First-principles data

Formula  Symmetry  Case  Functional  Remark  Result
clean Cu(111) surface  -  RuO4 adsorbed on a full inhibitor layer of iodoethane (bound by EtI → C2H5* + I*; 2.7 per nm²), less one molecule per cell,, surface cell area 1.48 nm²  transition-state theory on r2SCAN+rVV10  not checked against measurements; with estimated vibrations  activation energy for molecular desorption from the Arrhenius equation at 250 °C 3.73 eV; log10 of the prefactor of molecular desorption in s⁻¹ at 250 °C 17.0; decadic logarithm of the molecular desorption rate constant in s⁻¹ at 150 °C -27.4; decadic logarithm of the molecular desorption rate constant in s⁻¹ at 250 °C -18.9; decadic logarithm of the molecular desorption rate constant in s⁻¹ at 350 °C -13.2
zincblende Si0.5Ge0.5  -  pair made of a Sb substitutional on Si and a vacant Ge site, ordered compound, not a random alloy, M_tot(q = 0) = 1 μB, M_tot(q = -1) = 0 μB  HISS  the same atoms are lower as another defect; may be a broken-symmetry spin state; it has rearranged away from the named sites; a lower electronic state was found; one vibration describes it poorly; such values missed their lab check  S (q = 0, from the q = -1 geometry) 61; effective mode energy in charge state 0, one-dimensional 0/-1 configuration coordinate 11 meV; S (q = -1, from the q = 0 geometry) 14; effective mode energy in charge state -1, one-dimensional 0/-1 configuration coordinate 14 meV; photoluminescence linewidth at 0 K for recombination of a valence-band hole with the defect in charge state -1 0.08 eV
bcc Mo(110) / 15 atomic planes of O-terminated monoclinic MoO2(010) / bcc Mo(110) junction  -  layers given from bottom to top, coincidence supercell of 12:3:12 surface cells, strain ≤ 2.8%, close-packed directions rotated by 12° then 12° from one crystal to the next  r2SCAN meta-GGA  an idealized interface; a layer is distorted or partly rebuilt  interlayer gap between the MoO2 and the upper Mo 1.44 Å; shortest O–Mo interatomic distance at the upper Mo/MoO2 interface 1.97 Å; shortest Mo-Mo distance (between the MoO2 and the upper Mo) 2.61 Å
single Ir atom inserted into an amorphous SiCN:H network with 39 at.% H  -  Fermi energy at midgap  DD-PBE0 on r2SCAN geometries  not checked against measurements; the glass is a bond-switching model  ground-state charge state 0.00 e
clean amorphous InGaZnO4 surface  -  N atom (bonded to 2 H and C, and to Zn of the surface; donating an H bond to O) of intact adsorbed aniline, adsorbed at an areal density of 0.86/nm²  HSE06 ΔSCF on r2SCAN+rVV10 geometries  not checked against measurements; one small patch, and a learned potential made the glass  N 1s binding energy shift relative to N bonded to 2 H and C in gas-phase aniline 1.26 eV
a-SiO2 (4.1 OH/nm²)  -  (cyclopentadienyl)tris(dimethylamido)hafnium adsorbed on a full inhibitor layer of butylphosphonic acid (bound by BuPO3H2 + OH* → PC4H10O3* + H2O; 3.4 per nm²), less one molecule per cell,, surface cell area 1.45 nm²  transition-state theory on ωB97M-V//r2SCAN+rVV10  not checked against measurements; one patch of a glass that a learned potential made; the slab has a lower form; with estimated vibrations  activation energy for molecular desorption from the Arrhenius equation at 250 °C 1.09 eV; decadic logarithm of the molecular desorption rate constant in s⁻¹ at 150 °C 6.1; decadic logarithm of the molecular desorption rate constant in s⁻¹ at 250 °C 8.6; decadic logarithm of the molecular desorption rate constant in s⁻¹ at 350 °C 10.3
the gas-phase dissociation PH(NHMe)2 → P(NHMe)2 + H  -  -  PBE0-D3(BJ)//ωB97X-D3(BJ)  not checked against measurements  BDE(0 K) 3.16 eV
ruthenium (Ru)  P63/mmc  substitutional Li atom  r2SCAN + defect scattering theory  -  direction-averaged residual resistivity per atomic percent in the dilute limit 6.35 μΩ cm per at.%; specific residual resistivity along the a axis (dilute limit) 6.74 μΩ cm per at.%; c-axis residual resistivity per atomic percent in the dilute limit 5.57 μΩ cm per at.%
gaseous ZrCpH3  -  name: (cyclopentadienyl)trihydridozirconium  ωB97X-D3(BJ)  -  smallest zirconium–carbon internuclear separation (central atom to ligand) 2.468 Å; max. central atom-ligand distance d(Zr-C) 2.480 Å; distance between the central Zr atom and a coordinating H atom 1.867 Å; minimum cyclopentadienyl–zirconium–hydrogen angle 106 °; widest Cp-Zr-H bond angle 107 °; smallest ∠(H–Zr–H) 111 °
H2 adsorbed on Mo(110) precovered with 8.0 O per nm²  -  1.12 nm² cell  optB88-vdW//rev-vdW-DF2  the same calculation in rev-vdW-DF2 missed its lab check on clean surfaces; it may split as it lands; it binds differently on the clean surface  ΔΔE_ads vs. clean surface (positive = weaker binding) 0.26 eV
tantalum nitride (TaN)  Fm-3m  [111] tensile deformation with full transverse and shear relaxation  r2SCAN meta-GGA  in r2SCAN the structure is unstable, or nearly so, even before it's strained  volumetric strain at a tensile strain of 30% 10.5 %; volumetric strain at a tensile strain of 32.5% 12.1 %; volumetric strain at a tensile strain of 35% 13.8 %; volumetric strain at a tensile strain of 37.5% 15.8 %; volumetric strain at a tensile strain of 40% 17.7 %; volumetric strain at a tensile strain of 42.5% 19.7 %
Si(100)-(2×1) with two H per dimer, one on each dimer atom  -  dichlorobis(cyclopentadienyl)hafnium adsorbed, 10 Pa gas pressure, 1.18 nm² cell  transition-state theory on ωB97M-V//r2SCAN+rVV10  not checked against measurements  log10 of the equilibrium fractional coverage of the molecular (non-dissociated) precursor state at 250 °C, ignoring its reactions -7.4
β-silicon nitride  -  Bi substitutional on Si, total magnetic moment 1 μB for q = 0 and 0 μB for q = -1, metastable configuration at q = 0  r2SCAN meta-GGA  it has rearranged away from the named sites; one charge is never the lowest (negative U); such barriers missed their lab check, and real ones can be far lower  classical e⁻ capture barrier (CCD curve crossing, q_initial = 0) 2.24 eV; activation barrier for capture of a hole at charge -1, Marcus model 0.04 eV
sapphire (alumina)  -  N in an interstitial position, charge state -3, free-carrier scattering neglected, directionally averaged  PBEsol (partly with r2SCAN force constants) + T-matrix and Boltzmann transport  the same calculation in r2SCAN missed its lab check on dopants that give free carriers; the defect's scattering is probably a little low  critical defect density n_c for a 10% loss of lattice thermal conductivity (LTC) at 300 K 2.5e+19 cm⁻³; critical defect density n_c for a 50% loss of lattice thermal conductivity (LTC) at 300 K 4.7e+20 cm⁻³
N on O's site in amorphous In-Ga oxide (In:Ga = 3:1)  -  mean over sites  r2SCAN meta-GGA  a learned potential made the glass; not checked against measurements, and a related check on crystals missed  E(+/-) - E_VBM 0.95 eV
scandium trialuminide (Al3Sc)  Pm-3m  free-standing (111) nanofilm (thickness 1.18 nm), slab of 5 atomic layers, ordered N adlayer (3.5 atoms/nm²) on the top surface  PBEsol on rescaled r2SCAN geometries  this method missed its lab check on elements' work functions  WF (avg. of top and bottom faces) 4.55 eV